Computed values

formula  symmetry  case  method  remark  result
Mn13Si3  Pm-3m  substitutional vanadium on the manganese site (site 2 of 4), site fraction 1/26  DFT (r2SCAN)  doubtful  lattice constant a 5.712 Å; mean distance from the doped site to its 8 nearest neighbours 2.485 Å; change in volume per atom -0.074 %
Cu3VS4  I-42m  Mo_V center, site fraction 1/4  DFT (r2SCAN)  -  lattice constant a 5.254 Å; lattice constant c 10.35 Å; mean distance from the doped site to its 4 nearest neighbours 2.250 Å; change in volume per atom 0.743 %
Ta6C3N  R3  B substituting for C (site 3 of 3), 1 in 12  DFT (r2SCAN)  -  lattice constant a 5.417 Å; lattice constant c 15.01 Å; mean distance from the doped site to its 6 nearest neighbours 2.224 Å; change in volume per atom 0.432 %
TiTa2Si2  P4/mbm  Sb substituting for Si, 1 in 12  DFT (r2SCAN)  -  lattice constant a 6.674 Å; lattice constant c 3.523 Å; mean distance from the doped site to its 9 nearest neighbours 2.719 Å; change in volume per atom 2.296 %